compound; symmetry; case; method; remark; result
IrLaNSi; P4/nmm, #129; Al at the Si position, 1/8 substitution; vdW-DF; -; DOS near EF (about ±0.4 eV) 0.338 states/eV per atom
NbSnZr; I4/mmm, #139; -; r²SCAN+rVV10; -; DOS near EF (about ±0.4 eV) 0.550 states/eV per atom
Mo3Nb3PbSi; R3, #146; -; HSE06; -; DOS near EF (about ±0.4 eV) 0.341 states/eV per atom
Ge5Si2C; Pm; Sb substituting for Ge (site 3 of 5), 1 in 20; r²SCAN; -; DOS near EF (about ±0.4 eV) 0.102 states/eV per atom
Al2NiPtTi2; P-6m2, #187; neutral antisite Al on the Pt sublattice, supercell of 36 atoms; HSEsol; -; DOS near EF (about ±0.4 eV) 0.529 states/eV per atom
AuInLaSr; F-43m, #216; -; HSE06; -; DOS near EF (about ±0.4 eV) 0.559 states/eV per atom
BiLa4Sb3; I4/mmm, #139; Si at the Sb position (site 2 of 2), 1/12 substitution; r²SCAN; -; DOS near EF (about ±0.4 eV) 0.320 states/eV per atom
IrNiY2; P4/mmm, #123; neutral antisite Ir on the Ni sublattice, supercell of 32 atoms; r²SCAN; -; DOS near EF (about ±0.4 eV) 0.515 states/eV per atom
Cu3S4Sb; Pmn21, #31; Be at the Cu position (site 2 of 2), 1/12 substitution; HSE06; doubtful: the run may have ended in a false, metastable or unconverged electronic or spin state; DOS near EF (about ±0.4 eV) 0.276 states/eV per atom
Sn3Ti5; P63/mcm, #193; Cd at the Sn position, 1/12 substitution; PBEsol; -; DOS near EF (about ±0.4 eV) 0.936 states/eV per atom
Ag5In; R32, #155; Cd at the In position, 1/4 substitution; r²SCAN; -; DOS near EF (about ±0.4 eV) 0.248 states/eV per atom
MoS4Ta; P-6m2, #187; As at the S position (next to 3 Mo), 1/16 substitution; rev-vdW-DF2; -; DOS near EF (about ±0.4 eV) 0.519 states/eV per atom
AlCoTa4; P4/mcc, #124; neutral antisite Co on the Al sublattice, supercell of 24 atoms; HSE06; -; DOS near EF (about ±0.4 eV) 0.637 states/eV per atom
Ir4Mo5Rh; P4/mmm, #123; W at the Mo position (site 2 of 3), 20% W doping; PBEsol+SOC; -; DOS near EF (about ±0.4 eV) 0.623 states/eV per atom
Ta4W3Mo; Pmmm; neutral W vacancy (site 2 of 2), 32-atom cell; r²SCAN; doubtful: the average over energy may be far from the value at the Fermi level itself, and can even change the other way; DOS near EF (about ±0.4 eV) 0.825 states/eV per atom
Rh3PtAl4; P4/mmm; neutral Pt vacancy, 32-atom cell; HSE06; -; DOS near EF (about ±0.4 eV) 0.233 states/eV per atom
TaPtGe; Pnma; -; BLYP; -; DOS near EF (about ±0.4 eV) 0.524 states/eV per atom
BaRh6Si4; P-6m2; Ge substituting for Si (9-fold site), 1 in 12; PBEsol; -; DOS near EF (about ±0.4 eV) 0.371 states/eV per atom
hcp Ag; P63/mmc, #194; -; M11-L; -; DOS near EF (about ±0.4 eV) 0.275 states/eV per atom
GaMg14Sn; Amm2, #38; neutral Mg vacancy (site 6 of 7), supercell of 32 atoms; HSEsol; -; DOS near EF (about ±0.4 eV) 0.334 states/eV per atom
MoSi2Ta2; P4/mbm, #127; -; r²SCAN-L; -; DOS near EF (about ±0.4 eV) 0.576 states/eV per atom
MnPd9Sc2; P4/mmm, #123; neutral antisite Mn on the Pd sublattice (site 1 of 4), supercell of 24 atoms; HSE06; -; "DOS near EF (about ±0.4 eV) 0.334 states/eV per atom; spin polarization P close to the Fermi level -4.43 %; total magnetic moment per cell 14.54 Bohr magnetons; maximum local spin moment 4.461 Bohr magnetons"
P3Sc4Te; P63/mmc, #194; -; r²SCAN+SOC; -; DOS near EF (about ±0.4 eV) 0.265 states/eV per atom
Hf2Sb; I4/mmm, #139; -; HSE12s; -; DOS near EF (about ±0.4 eV) 0.581 states/eV per atom